Simulation summary

Calculations on the recoil ejection of P from the surface of bare (110)-oriented InP surface (single trajectory, P bonded to 3 In atoms of the slab and 0.01 Å lower than the highest atom, given 6.791 eV of kinetic energy along the outward normal, 1.47 nm² supercell, T = 0 K) with r2SCAN molecular dynamics yield a P kinetic energy perpendicular to the surface at 100.95 fs of 0.69 eV.